Computed values

HSE06 hybrid DFT run on wurtzite GaN, beryllium–manganese defect pair (Be_Ga–Mn_Ga), charge -1, spin 2, about Cs symmetry, nucleus: Ga with 4 N at 1.95 to 1.96 Å, 3.18 Å from the atom with the most spin (remark: the isotropic part lacks core polarization) finished: isotropic hyperfine parameter a(⁶⁹Ga) = 9.83 MHz, ⁶⁹Ga anisotropic hyperfine parameter b (A∥ = a + 2b) = 0.72 MHz